Q: What does r2SCAN+U give for CeTaO₄ (space group I4₁/a)?
A: The m_e* in the ab plane is 18 m0.

Q: What does r2SCAN+rVV10 give for C₄H₈GeO₈ (space group P2₁/c)?
A: The electron effective mass along a direction 23° from [101̄] is 3.7 m0, the conduction-band effective mass along b is 7.6 m0 and the electron effective mass along a direction 28° from [101] is 30 m0.

Q: What does r2SCAN+rVV10 give for Rb₂UAs₂S₆ (space group C2/m)?
A: The conduction-band effective mass along b is 19 m0 and the electron effective mass along [001] is 25 m0.

Q: What does r2SCAN+U give for CuMg₁₄NiO₁₆ (space group P4/mmm)?
A: The m_e* in the ab plane is 36 m0 and the electron effective mass along [001] is 1.5 m0.

Task: estimate the r2SCAN+U+rVV10 result for K₆FeBr₈ (space group I4/mmm).
Answer: m_e* in the ab plane 30 m0

Task: estimate the r2SCAN+rVV10 result for C17H15BrO3S (space group P-1).
Answer: electron effective mass along a direction 2° from [101̄] 3.8 m0, conduction-band effective mass at 8° to the b direction 22 m0 and electron effective mass along a direction 22° from [11̄1] 37 m0

Task: estimate the r2SCAN meta-GGA result for Sr₂PrSbO₆ (space group P2₁/c).
Answer: electron effective mass at 4° from the normal to the ab plane 0.54 m0, conduction-band effective mass along b 0.60 m0 and electron m* at 4° relative to the a axis 0.68 m0

Task: estimate the r2SCAN meta-GGA result for K₃V(O₂)₄ (space group I4̄2m).
Answer: m_e* in the ab plane 5.4 m0 and electron effective mass along [001] 10 m0